First-principles data

According to r2SCAN, Ir substituting for Rh in Sc4RhCo2Zn (space group R-3m) (1 in 4) has an a-axis length of 4.540 angstrom, a c-axis lattice parameter of 22.38 angstrom, a mean distance between the dopant and its 8 nearest neighbours of 2.755 angstrom and a relative change in volume per atom of 0.072 %.
At the PBEsol level, RhNi3Si2 (space group Pmc21) shows a bulk modulus K of 229 GPa.
At the LDA level, In2Ga2BAs5 (11-20) (space group R3m) (6.0 Å thick film) (remark: doubtful: it includes the strain energy of another functional's geometry) shows an E_surf of 0.51 J/m2.
At the PBEsol level, a neutral Ba vacancy defect (16-fold site) in Ba4SrGaAl5 (space group P-6m2) (44-atom supercell) shows a DOS near E_F (about ±0.4 eV) of 0.694 states/eV per atom.